First-principles data

InGaZnO4 (amorphous, quench rate = 3 K/ps), Ga atom (bonded to 4 O; 2.90 Å from the defect) at interstitial H (charge -1; as a hydroxyl; nearest metals Ga at 2.4 Å, In at 2.6 Å, Ga at 2.7 Å, Ga at 2.9 Å and Zn at 3.1 Å)
functional: HSE06 on r2SCAN geometries
remark: such values missed their lab check; a learned potential made the glass; metals trap two of the electrons, and in HSE06 such forms are almost never as stable as charge +1
gallium-71 quadrupolar coupling C_Q: -17.7 MHz

amorphous indium gallium zinc oxide with an atomic ratio of In:Ga:Zn = 2:1:2, Ga atom (bonded to 4 O; to 5 O without the defect; 2.43 Å from the defect) at an O vacancy holding one H (charge +1; as H on metal; the missing O was bonded to 2 In, 1 Ga and 1 Zn; nearest metals Zn at 1.9 Å, In at 2.2 Å, Ga at 2.4 Å, In at 2.6 Å and Zn at 3.1 Å)
functional: HSE06 on r2SCAN geometries
remark: such values missed their lab check; a learned potential made the glass
gallium-71 quadrupolar coupling C_Q: -26.1 MHz